r²SCAN run on In₄Al₂P₅As in Cm, S-for-P substitution (SP) (site 3 of 5), substitution level 1/15 finished: unit cell dimension a = 17.90 Å, b-axis lattice constant = 4.090 Å, unit-cell parameter c = 8.195 Å, average nearest-neighbor distance at the 4-coordinate dopant site = 2.572 Å, change in cell volume per atom = 0.080 %